DFT results

r2SCAN predicts that full-Heusler InCrCo<sub>2</sub> has an absorption of a small sphere in water (400 to 700 nm) of 12 μm²/μm³ and an absorption of a small sphere in water (700 to 1350 nm) of 5.0 μm²/μm³.
r2SCAN predicts that orthorhombic Au<sub>2</sub>Ag<sub>9</sub>Ba<sub>3</sub> (No. 71) has an absorption of a small sphere in water (400 to 700 nm) of 33 μm²/μm³ and an absorption of a small sphere in water (700 to 1350 nm) of 6.3 μm²/μm³.
r2SCAN predicts that trigonal Co<sub>2</sub>Si<sub>3</sub> (No. 164) has an absorption of a small sphere in water (400 to 700 nm) of 11 μm²/μm³ and an absorption of a small sphere in water (700 to 1350 nm) of 5.0 μm²/μm³.
r2SCAN gives cubic AlGa<sub>12</sub>Y<sub>4</sub> (No. 229) an absorption of a small sphere in water (400 to 700 nm) of 11 μm²/μm³ and an absorption of a small sphere in water (700 to 1350 nm) of 2.7 μm²/μm³.
r2SCAN predicts that tetragonal BiZr<sub>2</sub> (No. 139) has an absorption of a small sphere in water (400 to 700 nm) of 17 μm²/μm³ and an absorption of a small sphere in water (700 to 1350 nm) of 5.6 μm²/μm³.
r2SCAN gives tetragonal Ga<sub>2</sub>CuRh<sub>4</sub>Ni (No. 123) an absorption of a small sphere in water (400 to 700 nm) of 15 μm²/μm³ and an absorption of a small sphere in water (700 to 1350 nm) of 4.5 μm²/μm³.
r2SCAN predicts that Ca2ScPd9 (P4/mmm) has an absorption of a small sphere in water (400 to 700 nm) of 15 μm²/μm³ and an absorption of a small sphere in water (700 to 1350 nm) of 6.2 μm²/μm³.
r2SCAN gives orthorhombic Zn<sub>2</sub>Ag<sub>9</sub>Sr<sub>3</sub> (No. 71) an absorption of a small sphere in water (400 to 700 nm) of 27 μm²/μm³ and an absorption of a small sphere in water (700 to 1350 nm) of 3.7 μm²/μm³.